DFT results

| Formula | System | Functional | Remark | Segregation energy from its most stable form, off the lattice sites beside an empty Co site, in bulk CoSi2 (negative if bound) (most stable site) [eV] |
|---|---|---|---|---|
| Mo substituting for Co at the coincidence interface of Si-terminated CoSi2(111) with β-Si3N4(0001) | one solute atom per 0.49 nm², matched at 4:1 surface cells, rotated by 0°, Si3N4 strained by -1.2% and -1.2% | GGA-PBEsol | not checked against measurements; an idealized interface, with no sites tried inside the Si3N4; depends on the coverage, as the cell is narrow | -1.06 |